First-principles data

monoclinic HfO2, W(i) center, net spin 0 μB at charge 0 and 1 μB at charge -1
functional: DD-r2SCAN
remark: the spin is unsure; a lower electronic state was found; the host also self-traps holes; such values missed their lab check
vertical emission energy for radiative capture of a hole by the defect in charge state -1: 4.47 eV

sinoite (Si2N2O), Ni(Si) center, net spin 3 μB at charge -1 and 2 μB at charge -2
functional: DD-r2SCAN
remark: such values missed their lab check
vertical PL energy, conduction band electron captured by the defect at q = -1: 3.13 eV
E_opt (vertical), electron photoionization to the conduction band from charge -2: 5.05 eV
vertical emission energy for radiative capture of a hole by the defect in charge state -2: 3.00 eV
vertical excitation energy from the VBM to the defect level, initial charge state -1: 4.91 eV

GaAs, Ga(As) center, net spin 1 μB at charge -1 and 0 μB at charge -2
functional: DD-r2SCAN
remark: such values missed their lab check
vertical PL energy, conduction band electron captured by the defect at q = -1: 0.37 eV
E_opt (vertical), electron photoionization to the conduction band from charge -2: 0.79 eV
vertical emission energy for radiative capture of a hole by the defect in charge state -2: 0.56 eV
vertical excitation energy from the VBM to the defect level, initial charge state -1: 0.98 eV

4H-SiC (space group P63mc), vanadium (V, which isn't a vacancy) on Si's site next to a vacancy of Si, on the hexagonal site of Si and the quasi-cubic site of Si, net spin 1 μB at charge 0 and 2 μB at charge -1
functional: HISS
remark: the same atoms are lower as another defect; the spin is unsure; may be a broken-symmetry spin state; such values missed their lab check
vertical PL energy, conduction band electron captured by the defect at q = 0: 1.40 eV
E_opt (vertical), electron photoionization to the conduction band from charge -1: 2.01 eV
vertical emission energy for radiative capture of a hole by the defect in charge state -1: 1.67 eV
vertical excitation energy from the VBM to the defect level, initial charge state 0: 2.28 eV

monoclinic ZrO2 (space group P21/c), Se on O's site, on the O site with 4 Zr neighbours at a mean 2.21 Å, net spin 0 μB at charge +6 and 1 μB at charge +5, in a metastable form at charge +6
functional: HSE
remark: it has rearranged away from the named sites; one charge is never the lowest (negative U); an unsure charge correction; such energies were too low in their lab check
vertical PL energy, conduction band electron captured by the defect at q = +6: 1.29 eV

alpha-quartz SiO2 (space group P3221), P on Si's site next to Sn on Si's site, net spin 1 μB at charge 0 and 0 μB at charge -1, in a metastable form at charge -1
functional: HSE
remark: such energies were too low in their lab check
vertical PL energy, conduction band electron captured by the defect at q = 0: 0.97 eV
E_opt (vertical), electron photoionization to the conduction band from charge -1: 4.07 eV
vertical emission energy for radiative capture of a hole by the defect in charge state -1: 3.76 eV
vertical excitation energy from the VBM to the defect level, initial charge state 0: 6.85 eV

cubic diamond (C), Re(C) center, net spin 1 μB at charge 0 and 0 μB at charge -1
functional: HSE
remark: such energies were too low in their lab check
vertical PL energy, conduction band electron captured by the defect at q = 0: 2.03 eV
E_opt (vertical), electron photoionization to the conduction band from charge -1: 2.10 eV
vertical emission energy for radiative capture of a hole by the defect in charge state -1: 3.20 eV
vertical excitation energy from the VBM to the defect level, initial charge state 0: 3.26 eV

diamond cubic Si (space group Fd-3m), Bi on Si's site next to C on Si's site, net spin 0 μB at charge +1 and 1 μB at charge 0
functional: r²SCAN
remark: such energies were too low in their lab check
vertical PL energy, conduction band electron captured by the defect at q = +1: 0.16 eV
E_opt (vertical), electron photoionization to the conduction band from charge 0: 0.57 eV
vertical emission energy for radiative capture of a hole by the defect in charge state 0: 0.20 eV
vertical excitation energy from the VBM to the defect level, initial charge state +1: 0.61 eV

GaN, (Be(Ga)–Mg(Ga)) defect complex, net spin 1 μB at charge -1 and 0 μB at charge -2
functional: DD-r2SCAN
remark: the pair isn't bound at some charges; such values missed their lab check
vertical PL energy, conduction band electron captured by the defect at q = -1: 1.74 eV
vertical excitation energy from the VBM to the defect level, initial charge state -1: 1.95 eV

β-Ga2O3 (space group C2/m), As on Ga's site, on the Ga site with 4 O neighbours at a mean 1.84 Å, net spin 0 μB at charge +2 and 1 μB at charge +1
functional: HISS
remark: one charge is never the lowest (negative U); the host also self-traps holes; such values missed their lab check
vertical emission energy for radiative capture of a hole by the defect in charge state +1: 1.98 eV

anatase TiO2 (space group I41/amd), Cu(Ti) center, net spin 5 μB at charge +2 and 4 μB at charge +1
functional: DD-r2SCAN
remark: the same atoms are lower as another defect; such values missed their lab check
vertical PL energy, conduction band electron captured by the defect at q = +2: 2.00 eV

bixbyite In2O3, Re(In) center, on the In site with 6 O neighbours at a mean 2.18 Å, net spin 2 μB at charge +2 and 3 μB at charge +1, in a metastable form at charge +2
functional: HISS
remark: such values missed their lab check
vertical PL energy, conduction band electron captured by the defect at q = +2: 0.37 eV
E_opt (vertical), electron photoionization to the conduction band from charge +1: 2.47 eV

alpha-Al2O3 (space group R-3c), Y on Al's site next to a vacancy of O, net spin 0 μB at charge +2 and 1 μB at charge +1, in a metastable form at charge +2
functional: r²SCAN
remark: such energies were too low in their lab check
vertical PL energy, conduction band electron captured by the defect at q = +2: 3.33 eV
E_opt (vertical), electron photoionization to the conduction band from charge +1: 6.03 eV
vertical emission energy for radiative capture of a hole by the defect in charge state +1: 1.12 eV
vertical excitation energy from the VBM to the defect level, initial charge state +2: 3.82 eV

cubic Y2O3 (space group Ia-3), N(O) center, net spin 2 μB at charge +3 and 1 μB at charge +2
functional: r²SCAN
remark: it has rearranged away from the named sites; one charge is never the lowest (negative U); such energies were too low in their lab check
vertical PL energy, conduction band electron captured by the defect at q = +3: 3.04 eV

AlN, (Sc(Al)–V(Al)) defect complex, net spin 3 μB at charge 0 and 2 μB at charge -1
functional: DD-r2SCAN
remark: the spin is unsure; such values missed their lab check
vertical PL energy, conduction band electron captured by the defect at q = 0: 3.51 eV
E_opt (vertical), electron photoionization to the conduction band from charge -1: 5.04 eV
vertical emission energy for radiative capture of a hole by the defect in charge state -1: 1.61 eV
vertical excitation energy from the VBM to the defect level, initial charge state 0: 3.14 eV

tetragonal SrTiO3, Hg(Ti) center, net spin 1 μB at charge +1 and 0 μB at charge 0, in a metastable form at charge +1
functional: HSE
remark: one charge is never the lowest (negative U); depends on the cell's size; may include a distortion of the host itself; such energies were too low in their lab check
vertical PL energy, conduction band electron captured by the defect at q = +1: 1.21 eV
E_opt (vertical), electron photoionization to the conduction band from charge 0: 3.26 eV
vertical emission energy for radiative capture of a hole by the defect in charge state 0: 0.09 eV
vertical excitation energy from the VBM to the defect level, initial charge state +1: 2.14 eV

ordered Hf0.5Zr0.5O2 (space group Pc), S(O) center, on the O site with 1 Hf + 2 Zr neighbours at a mean 2.11 Å, net spin 0 μB at charge 0 and 1 μB at charge -1, in a metastable form at charge 0
functional: HISS
remark: the host also self-traps holes; such values missed their lab check
vertical emission energy for radiative capture of a hole by the defect in charge state -1: 5.12 eV

zincblende Si0.5Ge0.5, Ag(Si) center, an ordered alloy, net spin 2 μB at charge -1 and 1 μB at charge -2
functional: HISS
remark: the spin is unsure; such values missed their lab check
vertical PL energy, conduction band electron captured by the defect at q = -1: 0.16 eV
E_opt (vertical), electron photoionization to the conduction band from charge -2: 0.41 eV
vertical emission energy for radiative capture of a hole by the defect in charge state -2: 0.94 eV
vertical excitation energy from the VBM to the defect level, initial charge state -1: 1.19 eV

hexagonal La2O3, Sb(La) center, net spin 1 μB at charge +1 and 0 μB at charge 0
functional: DD-r2SCAN
remark: one charge is never the lowest (negative U); such values missed their lab check
vertical PL energy, conduction band electron captured by the defect at q = +1: 2.39 eV
E_opt (vertical), electron photoionization to the conduction band from charge 0: 4.85 eV

Ge, (V(Ge)–Li(i)) defect complex, net spin 2 μB at charge -1 and 1 μB at charge -2
functional: HSE
remark: the spin is unsure; less sure for a partly filled level; depends on the cell's size; such energies were too low in their lab check
vertical PL energy, conduction band electron captured by the defect at q = -1: 0.46 eV
E_opt (vertical), electron photoionization to the conduction band from charge -2: 0.56 eV
vertical emission energy for radiative capture of a hole by the defect in charge state -2: 0.24 eV
vertical excitation energy from the VBM to the defect level, initial charge state -1: 0.33 eV